We ran r2SCAN on orthorhombic CaMgPt2P2 in Pmc2_1 and found that its real relative permittivity (n² − k²) at 633 nm is 13 and its imaginary part of the dielectric constant at a wavelength of 633 nm is 20.
When tetragonal HfAgZn in P4/nmm is calculated with r2SCAN, the real relative permittivity (n² − k²) at 633 nm is -0.87 and the imaginary part of the dielectric constant at a wavelength of 633 nm is 22.
When La2In3Sn3 in Pmmm is calculated with r2SCAN, the real relative permittivity (n² − k²) at 633 nm is -17 and the imaginary part of the dielectric constant at a wavelength of 633 nm is 20.
We ran r2SCAN on Y6ZnSe3S2 in C2/m and found that its real relative permittivity (n² − k²) at 633 nm is -1.5 and its imaginary part of the dielectric constant at a wavelength of 633 nm is 8.2.
When hexagonal Sr2Pd3In6 in P-62m is calculated with r2SCAN, the real relative permittivity (n² − k²) at 633 nm is -14 and the imaginary part of the dielectric constant at a wavelength of 633 nm is 15.
When rhombohedral YRhPd2Ga4 in R-3m is calculated with r2SCAN, the real relative permittivity (n² − k²) at 633 nm is -3.6 and the imaginary part of the dielectric constant at a wavelength of 633 nm is 15.
We ran r2SCAN on tetragonal SrRuZn2Ga in P4/mmm and found that its real relative permittivity (n² − k²) at 633 nm is 8.9 and its imaginary part of the dielectric constant at a wavelength of 633 nm is 5.0.
We ran r2SCAN on tetragonal Ba2Au3InSn4 in P-4m2 and found that its real relative permittivity (n² − k²) at 633 nm is -0.36 and its imaginary part of the dielectric constant at a wavelength of 633 nm is 20.
When HfZr2B6 in P6/mmm is calculated with r2SCAN, the real relative permittivity (n² − k²) at 633 nm is 3.0 and the imaginary part of the dielectric constant at a wavelength of 633 nm is 22.
When ScPtAg2 in I4/mmm is calculated with r2SCAN, the real relative permittivity (n² − k²) at 633 nm is 9.6 and the imaginary part of the dielectric constant at a wavelength of 633 nm is 21.
We ran r2SCAN on monoclinic Ti5NbC6 in C2/m and found that its real relative permittivity (n² − k²) at 633 nm is 10 and its imaginary part of the dielectric constant at a wavelength of 633 nm is 18.
We ran r2SCAN on hexagonal Hf3NiBe2Al3 in P-62m and found that its real relative permittivity (n² − k²) at 633 nm is 4.2 and its imaginary part of the dielectric constant at a wavelength of 633 nm is 27.